Simulation summary

Crystal & Symmetry & System & Theory & Remark & Result \\
\hline
MoO2Cl2 adsorbed on Mo(110) precovered with 16.9 Si per nm² & - & 1.12 nm² cell & RPBE//rev-vdW-DF2 & the same calculation in rev-vdW-DF2 missed its lab check on clean surfaces; the surface itself rearranges; the layer rearranges into a higher form than its reference, and a lower one may exist; a ligand has nearly left the adsorbed molecule; it may split as it lands & change in adsorption energy from the clean surface (positive if weaker) 2.58 eV \\
gaseous AlHCl & - & name: chlorohydridoaluminium & ωB97M-V//ωB97X-D3(BJ) & - & Al 3p share of the orbital emptied by vertical ionization 34 %; Al 3s share of the orbital emptied by vertical ionization 34 %; H 1s share of the orbital emptied by vertical ionization 14 %; Cl 3p share of the orbital emptied by vertical ionization 11 %; share of the orbital emptied by vertical ionization that lies outside the free atoms' occupied shells 7 %; root-mean-square radius of the orbital emptied by vertical ionization 1.8 Å \\
a-InGaZnO$_{4}$ obtained at a quenching rate of 270 K ps⁻¹ & - & In atom (bonded to 5 O; 3.94 Å from the defect) at an O vacancy holding two H (charge 0; as two H on metals; the missing O was bonded to 3 Zn; nearest metals Zn at 1.6 Å, Zn at 2.1 Å, Zn at 2.3 Å, Zn at 3.1 Å and In at 3.7 Å) & r2SCAN meta-GGA & not checked against measurements; a learned potential made the glass; with the core hole its sign may differ & initial-state In 1s binding-energy shift (relative to its element's mean in the defect-free film) 0.17 eV; initial-state In 1s binding-energy shift (relative to the same atom without the defect) 0.10 eV \\
gas-phase dissociative electron attachment e⁻ + SiMe(OEt)3 → SiMe(OEt)2 + OEt⁻ & - & - & r2SCAN-D4//ωB97X-D3(BJ) & not checked against measurements & thermochemical threshold energy at 0 K 3.37 eV \\
polar orthorhombic (Pca21) HfO2 with Y on 6.25% of the cation sites, Gd on 6.25% of the cation sites and compensating vacancies on 3.12% of the O sites & - & stress-free, one quasi-random Hf28Y2Gd2O62 cell & r2SCAN+rVV10 & - & density 9.902 g/cm³; effective polar phonon frequency 293 cm-1 \\
wet-etch reaction in which aqueous HF$_{2}$⁻ breaks the Ge-Ge bond of germanium modeled as a GeF$_{3}$-GeH$_{3}$ cluster & - & 3 extra explicit H2O, [etchant] = 1 M, associative pathway & ωB97M-V/SMD//B3LYP-D4 & this method missed its lab check & Gibbs energy of the fourth transition state relative to the separated reactants (2 H transfers, 25 °C) 123.4 kJ/mol; Gibbs energy of the product complex relative to the separated reactants (25 °C) -6.0 kJ/mol \\
clean W(110) surface & - & reaction Mo(MeCp)(CO)2(NO) → O* + C8H7MoNO2* (Mo(MeCp)(CO)2(NO) = dicarbonyl(methylcyclopentadienyl)(nitrosyl)molybdenum) at a full inhibitor layer of acetic acid (bound by AcOH → C2H3O2* + ½ H2; 7.4 per nm²), less one molecule per cell,, cell footprint 1.48 nm² & r2SCAN+rVV10 & - & Bader charge of the reacting W atom at the transition state 0.65 e; Bader charge of the reacting N atom at the transition state -0.57 e; Bader charge of the reacting O atom at the transition state -0.76 e \\
a-SiO$_{2}$ slab with 4.1 surface OH per nm² & - & MoO2Cl2 adsorbed on a full inhibitor layer of acetic acid (bound by AcOH + OH* → C2H3O2* + H2O; 3.4 per nm²), cell footprint 1.45 nm² & transition-state theory on optB88-vdW//r2SCAN+rVV10 & not checked against measurements; one patch of a glass that a learned potential made; the slab has a lower form; with estimated vibrations & Arrhenius activation energy of molecular desorption (400 °C) 0.79 eV; log10 of the rate constant of molecular desorption in s⁻¹ (250 °C) 10.2; log10 of the rate constant of molecular desorption in s⁻¹ (400 °C) 11.9; log10 of the rate constant of molecular desorption in s⁻¹ (550 °C) 13.0 \\
aqueous HF/acetic acid etch step that breaks the Si-O bond of the SiO$_{2}$ model cluster Si(OH)$_{3}$-OSi(OH)$_{3}$ & - & associative mechanism, not the lowest pathway located, 3 additional explicit waters, preformed etchant complex at 1 mol/L & PBE0-D3(BJ)/SMD//B3LYP-D4 & this method missed its lab check & Gibbs energy barrier at 25 °C (largest rise from the reactants or any minimum reached first) 48.6 kJ/mol \\
Al2O3 & - & recoiling O atom, corundum structure, bonded to 4 Al, 190-atom cell at 0 K, kicked along [0.96 -1 0.04 0.74], 29° from pointing at a bonded neighbour, on a line that passes 0.8 Å from the O atom 2.6 Å ahead, one trajectory after a recoil of 46.9 eV & HSE06 on r2SCAN geometries & not checked against measurements & energy stored in the relaxed damage 11.09 eV \\
cyclo[CCHCHCHCH] adsorbed on Si-terminated PtSi(011) (axes b < a < c) & - & - & r2SCAN+rVV10//rev-vdW-DF2 & the same calculation in rev-vdW-DF2 missed its lab check & formation energy (against CH4(g) and H2(g)) 5.89 eV \\
SiClI$_{2}$ on Co/Si-terminated CoSi(100) & - & - & rev-vdW-DF2 & - & shortest bond from adsorbate Si to surface Co 2.18 Å; shortest bond from adsorbate I to surface Co 2.61 Å; Cl-Si bond length within the adsorbate 2.09 Å; longest Si-I bond length within the adsorbate 2.83 Å \\
gaseous (N,N'-diisopropylacetamidinato)copper dimer ([Cu(iPr-amd)]2) & - & Cu atom (bonded to 2 N; one of 2 alike), free gas-phase molecule & RPBE ΔSCF on r2SCAN+rVV10 geometries & its lab check passed, but lacked some of these elements; less sure for a transition metal in a compound & core-level Cu 2p3/2 binding-energy shift (relative to Cu bonded to 2 O and 2 C in gaseous Cu(hfac)(vtms)) -2.14 eV \\
x = 1.5 composition of a-SiOₓ modeled by Si$_{44}$O$_{66}$ & - & reaction Si-Si + NH3 → Si-NH2 + H-Si of one molecule with one Si-Si bond, at one 2.36 Å bond picked for a low product, with the attacked Si bonded to 2 O and 2 Si, and the leaving Si to 2 O and 2 Si at angles of 97°, 115° and 117° to the bond & r2SCAN on r2SCAN+rVV10 geometries & the same calculation in r2SCAN+rVV10 missed its lab check on reaction energies; the glass is a bond-switching model & reaction energy (from the free gas and the empty glass, negative if favourable) -1.42 eV \\
TiBr4(ads) + AlCl2(ads) → AlBrCl2(ads) + TiBr3(ads) on Al-terminated γ-TiAl(110) & - & - & optB88-vdW//rev-vdW-DF2 & this method puts whole depositions too far uphill & reaction energy (each species adsorbed separately) 0.15 eV \\
beta-trisilicon tetranitride & P6$_{3}$/m & arsenic substituting for nitrogen (As$_\text{N}$), 3-coordinate N site, mean N–Si bond length 1.73 Å, spin-only moments 1 μB (charge +1) and 0 μB (charge 0), charge 0 in a higher-lying local minimum & HISS & one charge is never the lowest (negative U); such values missed their lab check & vertical emission energy if radiative (electron capture at charge +1) 2.95 eV; vertical photoionization energy (electron release from charge 0) 4.58 eV; vertical emission energy if radiative (hole capture at charge 0) 2.05 eV; vertical photoionization energy (hole release from charge +1) 3.68 eV \\